Simulation summary

Task: estimate the HSE06 hybrid DFT result for ilmenite NaSbO3.
Answer: magnetization M 0.00 μB/atom

Task: estimate the a learned potential, which relaxed it where DFT didn't result for MoN (P63/mmc).
Answer: MLIP equilibrium volume V_0 9.89 A^3/atom, formation energy after relaxation with a machine-learned potential only -0.202 eV atom⁻¹ and MLIP E_hull (MLIP-relaxed structure) 246 meV atom⁻¹

Q: What does r2SCAN meta-GGA give for Li4OsO5 (P-1)?
A: The ΔE_f is -1.84 eV atom⁻¹.

Q: What does HSE06 hybrid DFT give for TlInGe2Se6 (P1)?
A: The calculated E_g^dir is 2.80 eV.
In experiments on TlInGe2Se6 (trigonal, R3), the band gap is 2.38 eV.